Task: estimate the DFT-r2SCAN result for a nearest-neighbor H_{i}–C_{O} pair in monoclinic hafnia (P21/c) (charge +3, at a 3-fold site of O, C1 symmetry, local vibrational mode: the highest of 5, mainly a stretch of C-H).
Answer: harmonic wavenumber 3175 cm-1, harmonic wavenumber (D in place of the defect's H) 2325 cm-1 and harmonic wavenumber (¹³C in place of ¹²C at the defect's C) 3167 cm-1

Q: What does DFT-PBEsol give for the band of the O-H stretch of hydrogen-bonded OH bonded to Si (the higher in wavenumber of 2 such; one mode per cell) at the reacting site before the step O-H* + O-SiCl3* → (O)2SiCl2* + HCl (earlier: SiCl4 binds at O-H and loses Cl as HCl) on a-SiO2 with 4.1 surface OH sites per nm² (1.5 nm² cell) (remark: such values missed their lab check in r2SCAN+rVV10; one small patch, and a learned potential made the glass)?
A: The harmonic wavenumber is 3559 cm-1.

Q: What does r2SCAN+rVV10 give for the band of the antisymmetric N-C stretch of CH3 bonded to N (mixed with the skeletal bend at Al bonded to four N; one mode per cell) at the reacting site after the step SiMe3(NMe2) → SiMe3* + NMe2* on bare AlN(10-10) (0.9 nm² cell) (remark: the product may have lower forms)?
A: The harmonic wavenumber is 1167 cm-1 and the harmonic wavenumber with D in place of H is 1164 cm-1.

Q: What does r2SCAN+rVV10 give for the band of the Si-H stretch of SiH bonded to three Si (the lower in wavenumber of 2 such; one mode per cell) at the reacting site after the step Si-H* + SiMe3(NMe2) → Si-SiMe3* + HNMe2 on Si(110), with one H on each top Si atom (1.3 nm² cell) (remark: the product may have lower forms)?
A: The harmonic wavenumber is 2172 cm-1, the anharmonic wavenumber (Morse estimate) is 2094 cm-1 and the harmonic wavenumber with D in place of H is 1561 cm-1.

Q: What does PBEsol at r2SCAN's lattice give for a nearest-neighbor H_{i}–P_{Si} pair in sinoite (disilicon dinitride oxide) (charge 0, C1 symmetry, local vibrational mode: the 2nd highest of 4, a bend or wag of H across its bond to P)?
A: The harmonic wavenumber is 1333 cm-1.

Q: What does PBEsol at r2SCAN's lattice give for interstitial N in monoclinic ZrO2 (P21/c) (charge +3, C1 symmetry, local vibrational mode: the highest of 3, mainly a stretch of O-N) (remark: its lab check passed, but had no case like this)?
A: The harmonic wavenumber is 1258 cm-1.

Q: What does r2SCAN+rVV10 give for a gain peak (mostly the antisymmetric deformation of CH3 bonded to Si) in the infrared difference spectrum (after less before, reacting groups only, field normal to the surface, 20 cm-1 line width) of the step O-H* + SiMe3(NMe2) → O-SiMe3* + HNMe2 on (0001)-oriented α-Al2O3 with a hydroxylated surface (15.3 bridging OH sites/nm²) (1.4 nm² cell) (remark: such values missed their lab check in r2SCAN+rVV10; the product may have lower forms)?
A: The harmonic wavenumber is 1484 cm-1.

Task: estimate the r2SCAN+rVV10 result for a gain peak (mostly the antisymmetric C-H stretch of CH3 bonded to O; the lower in wavenumber of 2 such) in the infrared difference spectrum (after less before, reacting groups only, field normal to the surface, 20 cm-1 line width) of the step N-H* + Hf(MeCp)2Me(OMe) → N-Hf(MeCp)2(OMe)* + CH4 on β-Si3N4(0001) with 6.0 NH2 and 6.0 NH per nm² (1.5 nm² cell) (remark: such values missed their lab check in r2SCAN+rVV10; the product may have lower forms).
Answer: harmonic wavenumber 3009 cm-1

Task: estimate the DFT-PBEsol result for the band of the O-H stretch of OH bonded to Ge (the lower in wavenumber of 2 such; one mode per cell) at the reacting site after the step O-H* + HfCl4 → O-HfCl3* + HCl on Ge(100)-(2×1), with one OH and one H on each dimer, and every OH on the same side of the row (1.3 nm² cell) (remark: the product may have lower forms).
Answer: harmonic wavenumber 3445 cm-1

Q: What does DFT-r2SCAN give for a nearest-neighbor O_{i}–C_{i} pair in 4H-silicon carbide (4H polytype, charge 0, C1 symmetry, local vibrational mode: the 2nd highest of 6)?
A: The harmonic wavenumber is 1078 cm-1, the harmonic wavenumber (¹³C in place of ¹²C at the defect's C) is 1069 cm-1, the harmonic wavenumber (¹⁸O in place of ¹⁶O at the defect's O) is 1069 cm-1 and the harmonic wavenumber (¹³C in place of ¹²C at a C 1.48 Å from the defect's O) is 1062 cm-1.

Task: estimate the ωB97X-D3(BJ) result for gaseous ClCN⁻ (doublet, anion of: cyanogen chloride).
Answer: harmonic wavenumber (mode 1 of 3 in ascending order) 82 cm-1, harmonic wavenumber (mode 2 of 3 in ascending order) 319 cm-1 and harmonic wavenumber (mode 3 of 3 in ascending order) 2207 cm-1

Task: estimate the PBEsol at r2SCAN's lattice result for a nearest-neighbor H_{i}–V_{Hf} pair in zircon-type hafnium orthosilicate (charge -1, C1 symmetry, local vibrational mode: the 2nd highest of 3 found about its light atoms, mainly a stretch of Si-O, in a phonon gap) (remark: its lab check passed, but had no case like this; further local modes may be missing).
Answer: harmonic wavenumber 748 cm-1